DFT results

Calculations on RbAlF4 [P4/mmm] with PET-MAD-S 1.6 (machine-learned potential) yield a relative total energy (P4/mbm phase taken as zero) of 3.86 meV per atom.